harmonic transition-state theory on r2SCAN+rVV10//rev-vdW-DF2 gives BHOC(CH3)(CHC(CH3)(O))* → acac* + BH* on Ru(0001) (acac: acetylacetonate) (remark: the same calculation in rev-vdW-DF2 missed its lab check on barriers) a decadic logarithm of the forward rate coefficient in s⁻¹ at 200 °C of 0.4, a decadic logarithm of the forward rate coefficient in s⁻¹ at 300 °C of 2.6, a decadic logarithm of the forward rate coefficient in s⁻¹ at 400 °C of 4.2 and a log10 of the backward rate constant in site⁻¹ s⁻¹ at 300 °C and unit coverages of 7.7. harmonic transition-state theory on RPBE//rev-vdW-DF2 gives the splitting of surface-bound BF into adsorbed boron and fluorine atoms on Mo(321) a decadic logarithm of the forward rate coefficient in s⁻¹ at 200 °C of 5.4, a decadic logarithm of the forward rate coefficient in s⁻¹ at 300 °C of 6.6, a decadic logarithm of the forward rate coefficient in s⁻¹ at 400 °C of 7.5 and a log10 of the backward rate constant in site⁻¹ s⁻¹ at 300 °C and unit coverages of 3.1. harmonic transition-state theory on r2SCAN+rVV10//rev-vdW-DF2 predicts that CH3CH2CH2* → CH3CHCH2* + H* on Rh(111) (remark: the same calculation in rev-vdW-DF2 missed its lab check on barriers; the slab's lower magnetic state isn't used) has a decadic logarithm of the forward rate coefficient in s⁻¹ at 200 °C of 11.5, a decadic logarithm of the forward rate coefficient in s⁻¹ at 300 °C of 11.8, a decadic logarithm of the forward rate coefficient in s⁻¹ at 400 °C of 12.0 and a log10 of the backward rate constant in site⁻¹ s⁻¹ at 300 °C and unit coverages of 6.7. harmonic transition-state theory on r2SCAN+rVV10//rev-vdW-DF2 predicts that the step with initial state cyclo[C(CHC)CHCHCHCH]* and final state CHCHCHCHCCHC* on Ir (111) (remark: the same calculation in rev-vdW-DF2 missed its lab check on barriers) has a decadic logarithm of the forward rate coefficient in s⁻¹ at 200 °C of -0.1, a decadic logarithm of the forward rate coefficient in s⁻¹ at 300 °C of 2.2, a decadic logarithm of the forward rate coefficient in s⁻¹ at 400 °C of 3.9 and a log10 of the reverse rate constant in s⁻¹ at 300 °C of 1.6.